formula; symmetry; method; clamped-ion dielectric permittivity ε(∞)
RuLaCa2O6; Pc, #7; HSE06, on the structure from r2SCAN; 4.67
Ni-diopside (NiCaSi2O6); -; HSE06, on the structure from r2SCAN+U; 3.03